Simulation summary

crystal & case & functional & remark & Q_Bader of Hf (ground state) [e] & Bader atomic charge q(Hf) in the core-hole final state, hole charge counted [e] \\
\hline
monoclinic HfO2(-111) hydroxylated to 2.3 bridged and 2.3 terminal OH groups/nm² & surface Hf atom (bonded to 6 O, and to F of the adsorbate; 1.8 Å below the adsorbate-free surface's top heavy atom) beside intact adsorbed SF4, coverage 0.76 per nm² & r2SCAN on r2SCAN+rVV10 geometries & partly dissociated, with a bond stretched by over 18%; at best metastable, as a reacted form is lower & 2.70 & 2.85 \\